amorphous InGaZnO₄ generated with a cooling rate of 270 K/ps, O atom (neighbours Ga at 1.87 Å (which has 4 O), Ga at 2.02 Å (5 O), In at 2.27 Å (6 O); 5.47 Å from the defect) at an O vacancy holding one H (charge 0; as H on metal; the missing O was bonded to 2 In, 1 Ga and 1 Zn; nearest metals Ga at 1.8 Å, Zn at 2.0 Å, In at 2.3 Å, In at 3.6 Å and In at 3.7 Å) by r²SCAN (remark: not checked against measurements; a learned potential made the glass; this form is never the stable one in HSE06) → isotropic ¹⁷O hyperfine coupling -78.0 MHz, principal ¹⁷O hyperfine value (smallest in size) -68.0 MHz, principal ¹⁷O hyperfine value (middle in size) -68.0 MHz, principal ¹⁷O hyperfine value (largest in size) -98.0 MHz